DFT results

With HSE06, we obtain for Ta4WRu3 in P4/mmm a volume of 15.9 Å³ per atom.
Calculations on cubic Rh$_3$Sn in Pm$\bar{3}$m, cubic with OFR2 (remark: doubtful: it includes the strain energy of another functional's geometry) yield a formation energy of -0.21 eV per atom.
With PBEsol, we obtain for VMn2 in I4/mmm a volume of 11.1 Å³ per atom.
Calculations on monoclinic ordered BaZn$_{0.5}$Hg$_{0.5}$O$_2$ in P2/m, monoclinic (1/1 SL) with r2SCAN yield a formation energy of -1.95 eV per atom.